Calculated properties

According to r²SCAN, orthorhombic Mg2GaAlO5(110) surface [Ima2] (remark: perhaps lowered by a distortion) has a γ_surf of 1.62 J m-2. At the r²SCAN level, the (411) surface of Li4Nd3Ge4 [Immm] shows a γ_surf of 1.12 J m-2. At the r²SCAN level, the (001) surface of Ca2Pb [Pnma] shows a γ_surf of 0.66 J m-2. At the r2SCAN+rVV10 level, orthorhombic AgSi2P3(132) surface [Imm2] shows a γ_surf of 0.96 J m-2. At the r²SCAN level, orthorhombic CaTa3ON5(100) surface [Iba2] shows a γ_surf of 1.78 J m-2. According to r2SCAN+rVV10, cubic Cs2Si2Te2Se3(201) surface [P2_13] (remark: perhaps lowered by a distortion) has a γ_surf of 0.24 J m-2. According to r²SCAN, the (112) surface of Pd2CuSn [P4/mmm] has a γ_surf of 1.21 J m-2. At the r²SCAN level, monoclinic Y8Pt8O27(010) surface [Cm] shows a γ_surf of 1.81 J m-2. At the r²SCAN level, tetragonal YW4C4(101) surface [I4/m] shows a γ_surf of 2.34 J m-2. According to r2SCAN+rVV10, trigonal HgCd2PoTe2(01-13) surface [P3m1] has a γ_surf of 0.35 J m-2. According to r²SCAN, the (100) surface of SiC [Pbca] has a γ_surf of 2.55 J m-2. In experiments on SiC (hexagonal, P63mc), the mean surface energy is 3 J/m². At the r2SCAN+rVV10 level, the (130) surface of Pb12Bi2Se15 [I4/m] shows a γ_surf of 0.34 J m-2. According to r²SCAN, CuAu-I Ga0.5Al0.5As(210) surface has a γ_surf of 0.99 J m-2. At the r2SCAN+rVV10 level, monoclinic KSbSe2(010) surface [Cc] shows a γ_surf of 0.20 J m-2. According to r²SCAN, triclinic ZnTaO3(102) surface [P-1] has a γ_surf of 0.62 J m-2. According to r2SCAN+rVV10, monoclinic ordered Hf0.25Ti0.75O2(001) surface [Cm] has a γ_surf of 0.98 J m-2. According to r²SCAN, hexagonal YZnGa(10-12) surface [P6_3mc] has a γ_surf of 1.29 J m-2. According to r²SCAN, rhombohedral Ti2CoRu2IrAl2(11-20) surface [R3m] (without spin polarization) has a γ_surf of 2.79 J m-2. According to r2SCAN+D4, the (100) surface of SbTeI [C2/m] has a γ_surf of 0.23 J m-2. At the r²SCAN level, the (001) surface of AgZnAuSiTe4 [I-4] (remark: may be polar) shows a γ_surf of 0.33 J m-2. At the r2SCAN+rVV10 level, monoclinic Cu2In2Te3S(110) surface [C2] shows a γ_surf of 0.50 J m-2. According to r2SCAN+rVV10, the (010) surface of Li6BP(PO4)2 [Imm2] has a γ_surf of 0.15 J m-2. According to r2SCAN+rVV10, orthorhombic Cd3Zn2TeSe4(152) surface [Imm2] has a γ_surf of 0.44 J m-2. At the r²SCAN level, orthorhombic ZnGeN2(320) surface [Pna2_1] (remark: may be polar) shows a γ_surf of 1.99 J m-2.